DFT results

crystal & space group & functional & result & experimental value \\
\hline
SnWO4 & Pnna & HSE & calculated minimum direct energy gap 2.15 eV & SnWO4 (β (cubic), P213): band gap 2.7 eV (direct, approximate) \\
Rb2(NO2)Br & Pmc21 & HSE06+D3 & calculated minimum direct energy gap 4.47 eV; calculated electronic band gap E$_{g}$ with SOC included 4.41 eV; ρ$_{calc}$ 3.57 g/cm^3; formation energy with respect to competing phases 10 meV atom⁻¹ & - \\
tetragonal KLa$_{2}$InO$_{5}$ & I4/mcm & HSE & calculated minimum direct energy gap 3.99 eV & - \\
Bi3Sb2Br2F13 & Cc & HSE & calculated minimum direct energy gap 4.84 eV; calculated electronic band gap E$_{g}$ with SOC included 3.69 eV & - \\